We ran RPBE on atomic chlorine adsorbed on the clean (10-10) facet of Ru (1.09/nm² coverage) and found that its shortest bond from adsorbate Cl to surface Ru is 2.43 Å.